rSCAN gives EuRhGe3 (space group I4mm) a magnetization M of 1.36 μB/atom.

MACE-MPA-0 (machine-learned potential) predicts that PtZn8 (space group I4/mmm) ((001) plane strained biaxially by +2%) has a cell volume per atom of 14.8 Å3/atom.